Simulation summary

When an In atom (bonded to 4 O; 3.46 Å from the defect) at an O vacancy (charge 0; the missing O was bonded to 3 In and 1 Zn; nearest metals Zn at 1.5 Å, In at 2.1 Å, In at 2.1 Å, In at 2.6 Å and In at 3.5 Å) in a-InGaZnO (In:Ga:Zn = 2:1:1) is calculated with DFT-r2SCAN (remark: such values missed their lab check, which had only other elements; a learned potential made the glass; it may ionize in a larger cell), the quadrupole coupling constant C_Q of ¹¹⁵In is -286 MHz and the electric field gradient asymmetry parameter is 0.65. When an In atom (with a share of the trapped electrons; neighbours O at 2.13, 2.18, 2.21 and 2.23 Å; nearest metal In at 2.81 Å; 3.61 Å from the defect) at an O vacancy holding one H (charge -1; as H on metal; the missing O was bonded to 4 In; nearest metals In at 2.0 Å, In at 2.3 Å, In at 2.3 Å, In at 2.3 Å and In at 3.6 Å) in amorphous In-Ga-O with In:Ga = 3:1 is calculated with DFT-r2SCAN (remark: such values missed their lab check, which had only other elements; a learned potential made the glass; it may ionize in a larger cell; metals trap two of the electrons, and in HSE06 such forms are almost never as stable as charge +1; the sign means little, as η is near 1), the quadrupole coupling constant C_Q of ¹¹⁵In is 105 MHz and the electric field gradient asymmetry parameter is 0.91. When an In atom (bonded to 5 O at 2.04 to 2.29 Å) in amorphous In-Zn-O with In:Zn = 5:1 (pristine structure from quench run 4) is calculated with r2SCAN with semicore states (remark: such values missed their lab check, which had only other elements; a learned potential made the glass), the quadrupole coupling constant C_Q of ¹¹⁵In is -208 MHz. We ran DFT-r2SCAN on an In atom (bonded to 6 O; 3.50 Å from the defect) at an O vacancy holding two H (charge +2; as one H on metal and a hydroxyl; the missing O was bonded to 1 In and 2 Ga; nearest metals Ga at 1.9 Å, Ga at 2.2 Å, In at 2.8 Å, In at 3.4 Å and In at 3.5 Å) in a-InGaZnO (In:Ga:Zn = 3:1:1) (remark: such values missed their lab check, which had only other elements; a learned potential made the glass) and found that its quadrupole coupling constant C_Q of ¹¹⁵In is 148 MHz and its electric field gradient asymmetry parameter is 0.33. We ran HSE06 on r2SCAN geometries on an In atom (bonded to 6 O; 2.42 Å from the defect) at an O vacancy holding two H (charge +2; as one H on metal and a hydroxyl; the missing O was bonded to 4 In; nearest metals In at 2.0 Å, In at 2.3 Å, In at 2.4 Å, In at 2.9 Å and In at 4.0 Å) in In2O3 in the amorphous state (remark: such values missed their lab check, which had only other elements; a learned potential made the glass) and found that its quadrupole coupling constant C_Q of ¹¹⁵In is 257 MHz. We ran DFT-r2SCAN on an In atom (bonded to 5 O; to 6 O without the defect; 3.78 Å from the defect) at interstitial H (charge -1; as a hydroxyl; nearest metals Zn at 2.3 Å, Zn at 2.3 Å, Zn at 2.6 Å, In at 2.6 Å and In at 2.6 Å) in amorphous In-Zn oxide (In:Zn = 1:5) (remark: such values missed their lab check, which had only other elements; a learned potential made the glass; metals trap two of the electrons, and in HSE06 such forms are almost never as stable as charge +1) and found that its quadrupole coupling constant C_Q of ¹¹⁵In is 253 MHz and its electric field gradient asymmetry parameter is 0.08. When an In atom (with a share of the trapped electrons; neighbours O at 2.05, 2.13 and 2.18 Å; nearest metal Ga at 2.58 Å; 2.48 Å from the defect) at an O vacancy holding one H (charge -1; as H on metal; the missing O was bonded to 3 In; nearest metals In at 1.8 Å, In at 2.3 Å, In at 2.5 Å, Zn at 2.9 Å and Ga at 3.0 Å) in amorphous In-Ga-Zn oxide (In:Ga:Zn = 2:3:1) is calculated with DFT-r2SCAN (remark: such values missed their lab check, which had only other elements; a learned potential made the glass; metals trap two of the electrons, and in HSE06 such forms are almost never as stable as charge +1), the quadrupole coupling constant C_Q of ¹¹⁵In is -353 MHz and the electric field gradient asymmetry parameter is 0.49. When an In atom (bonded to 6 O; 3.91 Å from the defect) at an O vacancy holding one H (charge -1; as H on metal; the missing O was bonded to 2 In, 1 Ga and 1 Zn; nearest metals In at 1.7 Å, Ga at 1.8 Å, Zn at 2.3 Å, In at 2.5 Å and Zn at 3.8 Å) in amorphous In-Ga-Zn oxide (In:Ga:Zn = 4:1:1) is calculated with LAK on r2SCAN geometries (remark: such values missed their lab check, which had only other elements; a learned potential made the glass; metals trap two of the electrons, and in HSE06 such forms are almost never as stable as charge +1), the quadrupole coupling constant C_Q of ¹¹⁵In is -90 MHz.